DFT results

When a polar Pca2_1 Hf0.5Zr0.5O2(001) slab between the (110) faces of two tungsten electrodes shorted together (8 cation planes, ordered alloy, bcc W strained to fit the film, single-domain abrupt model, P vs cubic fluorite, top-interface electrode layer of Ta instead of W, P↓ away from the top) is calculated with r2SCAN+rVV10 (remark: not checked against measurements), the out-of-plane polarization ratio P_mid-film/P_bulk is 110 %.